| Crystal | Space group | Case | Functional | Lowest optical phonon at the zone centre (negative if imaginary) [cm⁻¹] |
|---|---|---|---|---|
| BiCaIMg | R-3m | - | PET-MAD-S 1.6+D3(BJ) (machine-learned potential) | 33.39 |
| rhombohedral Sb | R-3m | biaxially strained by +0.5% in the (11-20) plane | HSE12 | 135.7 |
| Nb2S5 | C2/c | - | DFT-PBEsol | 25.65 |
| La2CP3 | Imm2 | - | PET-OMAD-S (machine-learned potential) | -209.8 |